Computed values

According to DFT-r2SCAN, ZrCd2 (space group I41/amd) has a lattice constant a of 4.372 Å, a lattice constant c of 26.79 Å, a density of 8.197 g/cm³, a mean distance to the nearest neighbour of 3.089 Å, a shortest distance from Cd to its first shell of neighbours of 3.084 Å and a longest distance from Cd to its first shell of neighbours of 3.151 Å.